{"formula": "LiScSe2", "sg": "I41/amd, No. 141", "xc": "r2SCAN", "density [g/cm³]": 4.25, "energy above competing phases [meV/atom]": 34, "cohesive energy [eV/atom]": 4.46}
{"formula": "Ra3Hg", "sg": "P63/mmc, No. 194", "xc": "r2SCAN", "net moment [μB per atom]": 0.00}
{"formula": "SnSi2N4", "sg": "Fd-3m, No. 227", "xc": "r2SCAN", "density [g/cm³]": 5.60, "cohesive energy [eV/atom]": 5.17}
{"formula": "defect chalcopyrite CdAl2Te4", "sg": "I-4, No. 82", "xc": "r2SCAN+rVV10", "change of the mean refractive index with pressure [10⁻³ per GPa]": 27.11, "largest stress-optic coefficient [per TPa]": 43.1, "largest acousto-optic figure of merit for longitudinal sound [10⁻¹⁵ s³/kg]": 34.74, "largest Brillouin figure n⁷p²/ρv [10⁻⁹ m² s/kg]": 900}